{"compound": "TcCsH2F8", "space_group": "P-1", "method": "r²SCAN shifted to the HSE06 gap", "calculated offset of the absorption onset above the band gap [eV]": 0.03, "photon energy at which the direct absorption coefficient reaches 10 μm⁻¹ [eV]": 5.68, "direct absorption coefficient at 589 nm [per μm]": 0.00, "ideal solar cell efficiency for a 0.5 μm thick absorber with direct absorption only [%]": 3.4}
{"compound": "PtCeCl6", "space_group": "C2/m", "method": "r²SCAN shifted to the HSE06 gap + SOC", "calculated offset of the absorption onset above the band gap [eV]": 0.01, "photon energy at which the direct absorption coefficient reaches 10 μm⁻¹ [eV]": 2.12, "direct absorption coefficient at 589 nm [per μm]": 9.3, "ideal solar cell efficiency for a 0.5 μm thick absorber with direct absorption only [%]": 27.8}